[r2SCAN meta-GGA] Cd3Al2Si3O12 garnet: distance to the next valence band = 0.00 eV
[r2SCAN meta-GGA] KGaAs2O7 in P-1, triclinic: distance to the next valence band = 0.05 eV
[r²SCAN+rVV10] SrTeSe2 in P1, triclinic: distance to the next valence band = 0.38 eV
[r2SCAN meta-GGA] Dy3Si3O10F in P21/c: distance to the next valence band = 0.00 eV
[r2SCAN meta-GGA] PbFCl-type zirconium oxysulfide: distance to the next valence band = 0.00 eV
[r2SCAN meta-GGA] KBi2CuS4 in Cmc2_1, orthorhombic: distance to the next valence band = 0.00 eV
[r2SCAN meta-GGA] Na2TlAgF6 in R3, rhombohedral: distance to the next valence band = 0.00 eV
[r²SCAN+rVV10] Tl2SiS3 in P-1, triclinic: distance to the next valence band = 0.01 eV
[r2SCAN meta-GGA] Nb2Co2InBi in I-42d, tetragonal: distance to the next valence band = 0.00 eV
[r2SCAN meta-GGA] 3R beta-CuSCN in R3m: distance to the next valence band = 0.00 eV
[r²SCAN+rVV10] C18H14BrNO2 in P-1: distance to the next valence band = 0.03 eV
[r²SCAN+rVV10] C9H9Br3N2O3 in P-1: distance to the next valence band = 0.00 eV
[r2SCAN meta-GGA] lead titanium oxide in P2_1/m, monoclinic: distance to the next valence band = 0.67 eV
[r2SCAN meta-GGA] YSc2IO8 in Cmmm, orthorhombic: distance to the next valence band = 0.01 eV
[r2SCAN meta-GGA] Na3HO in P2_1/m, monoclinic: distance to the next valence band = 0.00 eV
[r2SCAN meta-GGA] stannite CuZn2GaSe4 in I-42m: distance to the next valence band = 0.00 eV
[r²SCAN+rVV10] C26H34N2O4S4 in P-1: distance to the next valence band = 0.40 eV
[r2SCAN meta-GGA] columbite-type cadmium metavanadate: distance to the next valence band = 0.00 eV
[r2SCAN meta-GGA] Ba2TiPoO6 in Fm-3m, cubic: distance to the next valence band = 1.42 eV
[r²SCAN+rVV10] C20H18I4N4O2 in P-1, triclinic: distance to the next valence band = 0.08 eV
[r²SCAN+rVV10] Ba2YScS5 in Cmc2_1, orthorhombic: distance to the next valence band = 0.06 eV
[r²SCAN+rVV10] K2SnSe3 in P-1, triclinic: distance to the next valence band = 0.00 eV
[r²SCAN+rVV10] FrPdH in Cmcm: distance to the next valence band = 0.06 eV
[r²SCAN+rVV10] Rb4GeS4 in P4_2/nmc, tetragonal: distance to the next valence band = 0.00 eV
[r²SCAN+rVV10] C7H5NSSe in P21/c: distance to the next valence band = 0.00 eV
[r²SCAN+rVV10] Sr5Bi2O2 in P4/mmm, tetragonal: distance to the next valence band = 0.00 eV
[r2SCAN meta-GGA] AcBiSnO6 in P-31c, trigonal: distance to the next valence band = 0.00 eV
[r2SCAN meta-GGA] MoSeI in F-43m, cubic: distance to the next valence band = 0.00 eV
[r²SCAN+rVV10] CsRbPdH2 in R3m, rhombohedral: distance to the next valence band = 0.54 eV
[r²SCAN+rVV10] (N2)(AsF5) in P1: distance to the next valence band = 0.02 eV
[r²SCAN+rVV10] C11H18Cl2N4OZn in P-1, triclinic: distance to the next valence band = 0.06 eV
[r²SCAN+rVV10] SrBSe3 in P2_1/c, monoclinic: distance to the next valence band = 0.00 eV